* Na2RbCs3As2 [P3m1, trigonal]: PBEsol (remark: without LO-TO splitting) highest-frequency Γ mode without LO–TO splitting 147 cm^-1
* ZnNaCsO2 [C2/c, monoclinic]: LDA E_form -1.55 eV atom⁻¹
* BiInCs2IBr5 [P1, triclinic]: PET-OMat-S (machine-learned potential) E_form -1.30 eV atom⁻¹
* corundum-type Ti2O3 [R-3c]: HSE06 (remark: doubtful) computed energy gap 1.14 eV [lab value: band gap = 0.1 eV (corundum, approximate, low-temperature insulating phase)]
* SnCl4 [P-43m, cubic]: LDA+SOC computed smallest valence-to-conduction band gap at the same k-point 3.123 eV
* Cd2Ag4Si2Se7S [Pm, monoclinic]: r2SCAN conduction-band effective mass 0.14 mₑ
* CsKIn2Pb2 [P4mm]: HSE06 bulk modulus 13 GPa
* RhRu7 [P-6m2, hexagonal]: BLYP computed energy gap 0.00 eV